DFT results

LAK on r2SCAN geometries run on melt-quenched amorphous InGaZnO4 (quench rate 270 K/ps), Zn atom (bonded to 4 O; 2.39 Å from the defect) at an O vacancy (charge +2; the missing O was bonded to 1 In, 1 Ga and 1 Zn; nearest metals Ga at 1.7 Å, Zn at 2.4 Å, In at 2.9 Å, Zn at 3.1 Å and In at 3.6 Å) (remark: such values missed their lab check; a learned potential made the glass; the structure isn't a minimum in HSE06) finished: ⁶⁷Zn quadrupole coupling C_Q (eQV_zz/h) = 24.1 MHz